Calculations on a vacancy–calcium defect pair (V_O–Ca_Ga) in β-gallium oxide (charge 0, spin 1/2, on the O site with 3 Ga at a mean 1.91 Å and the Ga site with 6 O at a mean 2.00 Å, about C1 symmetry, nucleus: O with 3 Ga at 1.85 to 1.97 Å, 1.85 Å from the atom with the most spin) with r²SCAN on HSE06 geometries (remark: this charge is never the stable one; in a test radical the isotropic part was over 25% off the all-electron value) yield an a_iso(¹⁷O) of -61.7 MHz and an anisotropic ¹⁷O hyperfine coupling constant b (A∥ = a + 2b) of -11.3 MHz.